Simulation summary

monoclinic GaTi2Si2 (space group C2/m) by PBEsol+DMFT → largest paramagnetic-state d-shell local moment at long times 0.098 Bohr magnetons, instantaneous d-shell moment (maximum over sites) 1.646 Bohr magnetons, quasiparticle mass enhancement 1.153
rhombohedral Cu4Ni2Pt (space group R3m), Co-for-Cu substitution (next to 6 Cu, 3 Ni and 3 Pt), 25% Co by PBEsol+DMFT → largest paramagnetic-state d-shell local moment at long times 1.398 Bohr magnetons, instantaneous d-shell moment (maximum over sites) 1.814 Bohr magnetons
CrIr3 (space group Pm-3m) by PBEsol+DMFT → largest paramagnetic-state d-shell local moment at long times 0.994 Bohr magnetons, instantaneous d-shell moment (maximum over sites) 2.252 Bohr magnetons, quasiparticle mass enhancement 1.688
trigonal Fe3CoMn2 (space group P-3m1) by PBEsol+DMFT → largest paramagnetic-state d-shell local moment at long times 1.821 Bohr magnetons, instantaneous d-shell moment (maximum over sites) 2.633 Bohr magnetons
monoclinic Rh11NiMg10P2 (space group Cm) by PBEsol+DMFT → largest paramagnetic-state d-shell local moment at long times 0.108 Bohr magnetons, instantaneous d-shell moment (maximum over sites) 1.075 Bohr magnetons
AuNiSb (space group F-43m), neutral Sb vacancy, 24-atom cell by PBEsol+DMFT → largest paramagnetic-state d-shell local moment at long times 0.123 Bohr magnetons, instantaneous d-shell moment (maximum over sites) 0.974 Bohr magnetons
CoRh2, (0001) thin film, about 13 Å thick ({111} on the underlying cubic axes), with Ru for the outermost Rh by PBEsol+DMFT → largest paramagnetic-state d-shell local moment at long times 0.915 Bohr magnetons, instantaneous d-shell moment (maximum over sites) 1.711 Bohr magnetons, quasiparticle mass enhancement 1.922
hexagonal ordered LaNiSb0.5P0.5 (space group P-6m2) by PBEsol+DMFT → largest paramagnetic-state d-shell local moment at long times 0.060 Bohr magnetons, instantaneous d-shell moment (maximum over sites) 0.999 Bohr magnetons